Computed values

## formation of CH$_3$CCH$_3$* and an adsorbed hydrogen atom from CH$_3$CHCH$_3$* on silicon-terminated C49-type TiSi$_2$(021) (Miller indices for a < c < b)
rev-vdW-DF2 results
remark: the saddle has no imaginary mode on a rigid slab
C-H distance in the transition state (breaking bond): 1.94 Å
net Bader charge on the adsorbate in the transition state: -1.32 e
zero-point correction to the forward barrier: -0.16 eV

## a-In–Ga–Zn–O with cation ratio In:Ga:Zn = 3:2:1, In atom (bonded to 5 O; 3.96 Å from the defect) at an O vacancy (charge +2; the missing O was bonded to 2 In and 1 Ga; nearest metals In at 2.2 Å, Ga at 2.3 Å, In at 2.6 Å, In at 3.0 Å and Ga at 3.4 Å)
r2SCAN results
remark: not checked against measurements; a learned potential made the glass; without the cell's charged background, about 0.2 eV higher per unit of positive charge; with the core hole its sign may differ
initial-state In 1s binding-energy shift (relative to its element's mean in the defect-free film): 0.08 eV
initial-state In 1s binding-energy shift (relative to the same atom without the defect): -0.14 eV

## NH$_3$-assisted H$_2$O$_2$ oxidation of the Si-Si bond of the Si model cluster Si(SiH$_3$)F$_2$-SiH$_3$ in aqueous solution, 3 more explicit waters, c(etchant) = 1 mol/L, etchant preassembled, oxidation in multiple steps
ωB97M-V/C-PCM//B3LYP-D4 results
remark: this method missed its lab check
Gibbs energy barrier at 25 °C (largest rise from the reactants or any minimum reached first): 34.5 kJ/mol
log10 of the Eyring rate per bond in s⁻¹ (25 °C, 1 mol/L of preassociated etchant): 6.7

## Ga interstitial in a-WN, relaxation started from the biggest holes in the network, averaged over sites
r2SCAN results
remark: a learned potential made the glass
Bader charge of Ga (at the easiest hop's saddle): 0.76 e
Bader volume of Ga (at the easiest hop's saddle): 12.6 Å³
magnetic moment of Ga (at the easiest hop's saddle): 0.0 μB
distance from Ga to its nearest atom (at the easiest hop's saddle): 2.05 Å

## Ta5Sb4 (I4/m), r2SCAN structure
PBEsol + Boltzmann transport with a constant mean free path results
remark: the same calculation in r2SCAN missed its lab check; a component's sign depends on the scattering that is assumed
ordinary weak-field Hall coefficient at 295 K (negative if electron-like) (field along a): 0.441 ×10⁻¹⁰ m³/C
ordinary weak-field Hall coefficient at 295 K (negative if electron-like) (field along c): -12.9 ×10⁻¹⁰ m³/C
ordinary weak-field Hall coefficient at 295 K (negative if electron-like) (averaged over directions): -4.00 ×10⁻¹⁰ m³/C

## w-aluminum nitride, strontium incorporated on the aluminum sublattice (Sr$_{Al}$)
DD-RSH-CAM results
remark: a lower state may be missing; this method missed its lab check on levels
emission width at 300 K (electron capture at charge 0): 0.62 eV

## Al(Me-amd)(CH$_3$) adsorption on the Al/Sc-terminated (111) surface of Al$_3$Sc, Me-amd: N,N'-dimethylacetamidinate
rev-vdW-DF2 results
shortest bond from adsorbate Al to surface Al: 2.71 Å
shortest bond from adsorbate Al to surface Sc: 3.01 Å
shortest bond from adsorbate N to surface Sc: 2.44 Å
longest Al-C bond length within the adsorbate: 2.42 Å
Al-N bond length within the adsorbate: 1.99 Å
longest C-N bond length within the adsorbate: 1.47 Å

## substitutional defect Bi_Ga in an unsupported GaSe sheet one monolayer thick
HSE06 results
remark: such sites, shapes and spins missed their lab check
net spin moment (charge 0): 0.0 μB
distance from the Bi atom to its nearest neighbour, Se (charge 0): 2.80 Å
Bader charge of the Bi atom (charge 0): 0.79 e
net spin moment (charge -1): 1 μB
distance from the Bi atom to its nearest neighbour, Ga (charge -1): 2.79 Å
Bader charge of the Bi atom (charge -1): 0.54 e

## wurtzite ZnO with an oxygen vacancy at a 180° domain wall on the (21$\bar{3}$0) plane, stepped IDB* (a kink each 2½ cells), propagating through movement of those kinks, net defect charge +2, one defect in each 89 Å² of wall
r²SCAN+rVV10 results
remark: not checked against measurements; uncorrected for its images' field, which can attract the wall
binding energy to the wall (positive if they attract): 0.258 eV
size of its energy difference between the two domains: 0.000 eV

## Si(100)-(2×1), with one H on each dimer atom, etch step (*Si)2(*SiH)SiH + H2O2(g) → (*Si)2SiH(OH) + *SiH(OH) (H2O2 breaking the Si-Si dimer bond), 1.18 nm² cell
RPBE//r²SCAN+rVV10 results
remark: not checked against measurements; other bonds change too
reaction energy (from the separated reactants to the product): -4.02 eV

## polar orthorhombic (Pca21) HfO$_2$, stress-free, uniform polarization reversal with oxygen crossing the cation planes, through Pbcm
LDA results
remark: not checked against measurements
switching barrier: 166.2 meV per formula unit
spontaneous polarization (half the charge switched along c): 67.4 μC/cm²

## SiH$_2$I⁻ + H dissociation channel of electron attachment to an isolated SiH$_3$I molecule
B2GP-PLYP-D3(BJ)//ωB97X-D3(BJ) results
remark: not checked against measurements
thermochemical threshold energy at 0 K: 1.65 eV